Sb3GaSe2S2Te2 (Cm) / LDA (remark: doubtful: it includes the strain energy of another functional's geometry) / mixing energy relative to Sb3GaSe4Te2 and Sb3GaS4Te2 in the Cm structure: 15.08 meV atom⁻¹